Calculated properties

PET-OMAD-S (machine-learned potential) run on BeMgSn2As4 (I-42m, tetragonal) finished: formation energy = -0.20 eV/atom
DFT (r2SCAN) run on MoCl3 (R-3c, rhombohedral) finished: maximum atom-resolved spin moment = 2.141 μB
DFT (PBEsol) run on MgHfCu2Ga2 (P-3m1, trigonal) finished: bulk resistivity × MFP, basal plane = 14.10 10⁻¹⁶ Ω m², ρλ product along [001] = 12.15 10⁻¹⁶ Ω m², polycrystalline Poisson's ratio ν (Hill average) = 0.245, isotropic aggregate VP = 4.493 km/s, transverse elastic wave velocity in the polycrystal = 2.612 km/s, Debye temperature from elastic constants = 344.6 K
DFT (LDA) run on CaMg2Cd3 (P4/mmm) finished: density of states within about 0.2 eV of the Fermi energy = 0.365 states/eV per atom
DFT (PBEsol) run on Sr2GeO4 (Ama2, orthorhombic), -2% biaxial strain in the (010) plane (remark: without LO-TO splitting) finished: highest optical phonon frequency at Γ = 740 cm-1
MACE-MPA-0 (machine-learned potential) run on EuMoCoP2 (I-4m2, tetragonal) finished: bulk modulus B = 55 GPa
DFT (r2SCAN) run on Li2MgZnN2 (R3m, rhombohedral) finished: average electron effective mass = 0.22 m₀
rSCAN run on HfZrSc2Ga4Sb4 (I4mm) finished: density of states within about 0.4 eV of the Fermi energy = 0.479 states/eV per atom